Computed values

Pd3AuCd4 (P4/mmm, #123) by r²SCAN → density 11.52 g/cm³, energy above competing phases 3 meV/atom, cohesive energy 2.90 eV/atom, states at Fermi level 0.32 per eV per atom
LaZnNTe (Pna2_1, #33), gap: HSE06, wavelength: 589, thickness: 500 by r²SCAN → calculated Kane energy of the transition across the least direct gap 0.02 eV
Cs3As (Pmmn, #59) by r²SCAN → formation energy -0.4 eV per atom
CoRuP (P-62m, #189) by r²SCAN → formation energy -0.5 eV per atom
HeAlF3 (Fd-3m) by HSE → calculated band gap 11.4 eV
orthorhombic CsSnBr3 (Pnma, #62) by HSEsol → magnetic moment 0.0 μB per atom
AuTaS2 (P6_3/mmc, #194) by r²SCAN → magnetic moment 0.0 μB per atom
LiIr2B (P6_3/mmc, #194) by r²SCAN → volume 12 Å³ per atom
Sr2Fe3O8 (P-1, #2) by r²SCAN → calculated least direct gap 0.81 eV
LuCu2RhS4 (Pmc21) by r²SCAN → volume 18 Å³ per atom
KAl(SO4)2 (P-3, #147) by GGA-PBE → formation energy -1.9 eV per atom
Ba5Pb11F32 (Pm, #6) by PBE0 → calculated band gap 6.6 eV
TmBO3 (Ama2) by HSE (remark: 4f levels left out) → calculated band gap 6.4 eV
MgV2H6 (R-3m, #166) by GGA-PBE → volume 7 Å³ per atom
zircon-type ScVO4 (I41/amd) by GGA-PBE → density 3.69 g/cm³, energy above competing phases -66 meV/atom, cohesive energy 6.55 eV/atom; vs observed: density = 3600 kg/m³
Li2HfF6 (P-31m, #162) by r²SCAN → magnetic moment 0.0 μB per atom
Ac2MgTiO6 (R-3, #148) by r²SCAN → calculated least direct gap 3.80 eV
K3Sb (P63/mmc) by r2SCAN+rVV10 → magnetic moment 0.0 μB per atom
SrAlSn (P-6m2) by r²SCAN → bulk modulus 41 GPa
LiPt (P-6m2, #187) by GGA-PBE → formation energy -0.6 eV per atom
Mg2RuH4 (Cmcm, #63) by r2SCANh → calculated band gap 1.7 eV
Ca3ZnCoO6 (R-3c, #167) by r2SCAN+U → formation energy -2.4 eV per atom
LuPt2BeSi (P4/nmm, #129) by the learned potential PET-MAD, at its own relaxed structure and not DFT's → volume in a learned potential, at its own relaxed structure 15.76 Å³ per atom, formation energy in a learned potential, at its own relaxed structures -1.006 eV per atom, energy above rivals in a learned potential, at its own relaxed structures 58 meV per atom
Cs3AcV2O8 (P-3m1) by HSE → calculated least direct gap 5.14 eV
HfCo2PH (Cmcm, #63) by r²SCAN → magnetic moment 0.0 μB per atom
Li7Rh2Cd4Ge3 (P-4m2, #115) by r²SCAN → magnetic moment 0.0 μB per atom
cubic K2Sn2O3 by an optimally tuned hybrid with spin-orbit coupling → calculated band gap 2.4 eV
Cs3SrCa2Bi3 (Pmmn, #59) by GGA-PBE → density 4.58 g/cm³, energy above competing phases 5 meV/atom, cohesive energy 2.42 eV/atom
CsCoO2 (Fdd2, #43) by r2SCAN+U → formation energy -1.4 eV per atom
CaLaAl2 (Ama2) by r²SCAN → density 3.69 g/cm³, energy above competing phases 61 meV/atom, cohesive energy 3.64 eV/atom, states at Fermi level 0.74 per eV per atom
Ca2PF (Pmmn, #59), compare: mixture by BEEF-vdW against the same mixture → energy in BEEF-vdW above the mixture of its competing phases 9 meV per atom
CaRh2Al2 (P-3m1, #164) by GGA-PBE → density 4.99 g/cm³, energy above competing phases 382 meV/atom, cohesive energy 4.52 eV/atom, states at Fermi level 0.45 per eV per atom